Compound & System & Method & Ionization energy [eV] \\
\hline
Cu2Ag2TeO6 & (010) thin film, roughly 9 angstroms thick, using the ordered phase's crystallographic axes, outermost copper atoms replaced by zinc & PBEsol & 4.72 \\